Simulation summary

Task: estimate the SCAN result for BaMg4Ge3 in P4/mmm.
Answer: near-Fermi-level density of states (DOS, window half-width ≈ 0.2 eV) 0.112 states/eV per atom

Task: estimate the HSE06 hybrid DFT result for ordered HfTaSi₀.₂₅Ge₀.₇₅ in Amm2.
Answer: calculated VBM–CBM gap 0.0 eV

Q: What does GGA-PBEsol give for Ba4ZnCuO6 in C2/m?
A: The bulk modulus K is 86 GPa.

Task: estimate the PBEsol+SOC result for Pd3 Rh1 Sc4 in P4/mmm (remark: doubtful: it includes the strain energy of another functional's geometry).
Answer: heat of formation -0.9 eV per atom

Q: What does r2SCAN meta-GGA give for HfPdGa2 in P4/mmm?
A: The unit cell dimension a is 4.046 Å, the c-axis lattice parameter is 4.010 Å, the crystallographic density Dx is 10.74 g/cc and the mean distance to the closest neighbouring atom is 2.848 Å.

Task: estimate the MVS result for Na2 S1 Sn1 Te2 in P3m1 (remark: doubtful).
Answer: near-Fermi-level density of states (DOS, window half-width ≈ 0.2 eV) 0.510 states/eV per atom

Q: What does Stillinger-Weber (force field) give for ordered ZnS₀.₂₅Se₀.₅Te₀.₂₅ in R3m?
A: The bulk modulus K is 88 GPa.

Task: estimate the GGA-PBEsol result for Cd1 Cr4 Mn1 Se8 in F-43m.
Answer: average volume per atom 21 Å3/atom

Task: estimate the HSE06 hybrid DFT result for Ca1 Co3 Ge1 Sn1 in P-6m2.
Answer: heat of formation 0.1 eV per atom

Task: estimate the GGA-PBEsol result for D022 VAl₃ (ε_[100] = +0.8%, uniaxial).
Answer: average volume per atom 14 Å3/atom

Task: estimate the BLYP result for ordered Mg₀.₅Hg₀.₅Te in P-4m2 (under biaxial strain of -0.5% in the (001) plane).
Answer: strain-induced change in total energy 0.223 meV/atom and average of the two in-plane principal stresses (tension taken as positive) -0.206 GPa

Task: estimate the r2SCAN meta-GGA result for AuGaO2 in P63/mmc.
Answer: calculated VBM–CBM gap 0.3 eV

Q: What does MS0 give for Li2RaGeSe4 in I-42m?
A: The heat of formation is -1.2 eV per atom.

Task: estimate the EAM (force field) result for AgTaPt2 in Pmm2 (remark: without LO-TO splitting).
Answer: maximum zone-center phonon frequency (no LO-TO splitting) 171 1/cm

Q: What does GGA-PBEsol give for Ni1 Rh2 in Immm?
A: The softest optical mode frequency at q = 0 (negative if unstable) is 160.0 1/cm, the λe-ph is 0.354 and the 300 K electron mean free path is 4.761 nm.

Q: What does PET-OMat-S (machine-learned potential) give for Al3 As2 P1 in Imm2?
A: The softest optical mode frequency at q = 0 (negative if unstable) is 93.61 1/cm, the average κL at 300 K is 44.36 W/(m K) and the orientation-averaged phonon thermal conductivity at 300 K for isotopically pure material is 44.36 W/(m K).